Simulation summary

Task: estimate the HISS result for Ga_As near the Al2O3/cation-terminated In0.5Ga0.5As(001) interface (8.0 Å into the In0.5Ga0.5As from interface 1, the upper cation-terminated (001) face of In0.5Ga0.5As against Al2O3, site bonded to 2 Ga + 2 In) (remark: one site in one model; the same calculation in HSE06 missed its lab check).
Answer: +1/0 CTL relative to the In0.5Ga0.5As VBM 0.00 eV and 0/-1 CTL relative to the In0.5Ga0.5As VBM 0.54 eV

Q: What does r2SCAN+rVV10 give for GaN(0001), with three F for every four top Ga atoms, after adsorbing 1.9 HF per nm² (1.05 nm² cell) (remark: a rebuilt layer, which a real surface needn't reach; the polar slab has an unscreened field)?
A: The mean net atomic charge (Bader) of added H with 1 N neighbors is 0.45 e and the mean length of the H-N bonds formed by added H with N coordination number 1 is 1.019 Å.

Task: estimate the PBEsol (partly with r2SCAN force constants) + T-matrix result for F on P's site in zinc-blende BP [F-43m] (charge -1, 1 unpaired electron, F relaxed off the site) (remark: not checked against measurements; leaves out scattering by the defect's spin or reorientation; from a small supercell, whose images affect the defect strongly).
Answer: lowest phonon scattering resonance frequency (sharp or broad) from phase-shift analysis 4.3 THz

Q: What does r2SCAN on HSE06 geometries give for Na on C's site in C [Fd-3m] (charge 0, spin 3/2, about Td symmetry, nucleus: C with 4 C at 1.54 to 1.55 Å, 2.54 Å from the atom with the most spin, mean of 12 alike)?
A: The site spin magnetisation (Voronoi-cell integration) is 0.015 electrons.

Task: estimate the RPBE on r2SCAN+rVV10 geometries result for a short-circuited Mo(110)/HfO2(001)/Mo(110) capacitor with a polar Pca2_1 film (8 cation planes thick, bcc Mo strained to fit the film, abrupt single-domain model, polarization counted from cubic fluorite, with 1/2 O added for each outermost cation at its top interface, polarized away from the top interface) (remark: not checked against measurements).
Answer: top-interface n-type SBH change from its stoichiometric value -0.16 eV

Q: What does DFT-HSE06 give for a Mg-for-Zr substitution neighboring a Ta-for-Zr substitution (Mg_Zr–Ta_Zr) in monoclinic zirconia [No. 14] (charge 0, spin 1/2, about C1 symmetry, nucleus: O with 1 Mg at 2.18 Å and 2 Zr at 2.20 to 2.26 Å, with the most spin) (remark: this charge is never the stable one)?
A: The Fermi contact hyperfine coupling a_iso of ¹⁷O is -43.9 MHz, the ¹⁷O dipolar hyperfine coupling T (A∥ = a_iso + 2T) is -128 MHz, the ¹⁷O quadrupolar coupling constant CQ is -15.1 MHz, the η is 0.08, the site spin magnetisation (Voronoi-cell integration) is 0.876 electrons and the site-projected net spin of s character (PAW sphere) is 0.012 electrons.

Q: What does CCSD(T)//ωB97X-D3(BJ) give for the gas-phase dissociative electron attachment e⁻ + Se(OiPr)2 → Se(OiPr)⁻ + OiPr (remark: not checked against measurements)?
A: The thermodynamic threshold (T = 0 K) is 0.75 eV.

Q: What does RPBE//rev-vdW-DF2 give for the dissociation of adsorbed N2H4 into 2 adsorbed NH2 on Ru(0001) with 9.8 preadsorbed CO per nm² (slab area 1.02 × 10⁻¹⁴ cm² per cell)?
A: The forward activation barrier from the adsorbed reactant is 0.85 eV, the activation energy of the reverse reaction from the separately adsorbed products is 1.89 eV and the coverage-induced shift of the transition-state energy from its clean-surface value, both relative to the gas phase is 0.54 eV.

Task: estimate the DFT-PBEsol result for the band of the Si-O stretch of OH bonded to Si (mixed with the motion of the slab's own bonds; the higher in wavenumber of 2 such; 3 modes per cell) at the reacting site after the step O-MoCl4* + BEt3 → O-MoEtCl3* + BEt2Cl (earlier: MoCl5 binds at O-H and loses Cl as HCl) on α-cristobalite SiO2(101) surface with 4.9 single silanol groups per nm² (computational cell 1.6 nm² in area) (remark: such values missed their lab check in r2SCAN+rVV10; the product may have lower forms).
Answer: harmonic vibrational frequency (intensity-weighted average) 949 cm⁻¹

Task: estimate the HSE06 on r2SCAN geometries result for a single Mo impurity atom in densified SiO2 glass (defect charge +3, EF at mid-gap, mean over cells (lowest-energy site in each)) (remark: not checked against measurements; the glass is a bond-switching model).
Answer: solution energy referenced to the isolated Mo atom 0.50 eV

Task: estimate the PBEsol ΔSCF on r2SCAN+rVV10 geometries result for a surface Ir atom (bonded to 9 Ir, and to Cl of the adsorbate; 1.2 Å below the adsorbate-free surface's top heavy atom; one of 2 alike) beside intact adsorbed MoCl5 on Ir(111) slab with a p(2×2) array of O adatoms in threefold fcc positions (¼ monolayer) (adsorbate coverage of 0.98 per nm²) (remark: its lab check passed, but had no case like this; may be in another magnetic state; at best metastable, as a reacted form is lower; a bond of the surface opens).
Answer: Ir 4f7/2 binding energy (referenced to the Fermi level, calibrated to one measured line) 60.48 eV and Ir 4f7/2 core-level shift with respect to the substrate line -0.32 eV

Task: estimate the r2SCAN+rVV10 result for N2H4 adsorbed on Si(110), with one H on each top Si atom (coverage 0.80 per nm², intact).
Answer: d_min(N_ads···Si_surf), nonbonded 3.25 Å, largest change in N-N bond length on adsorption -0.006 Å and largest adsorption-induced change in N-H bond length 0.002 Å